Simulation summary

With PBEsol on HSE06 geometries, we obtain for the Zr-Zn pair (Zr_In–Zn_In) in c-indium oxide (charge state +1, total spin 1/2, In sites with CN = 6 (avg. In–O 2.19 Å) and CN = 6 (avg. 2.19 Å), point group ≈ C1) a sum of In atomic spin populations of -0.02 electrons, a sum of O atomic spin populations of 1.00 electrons, a sum of Zn atomic spin populations of 0.01 electrons and a sum of Zr atomic spin populations of 0.00 electrons.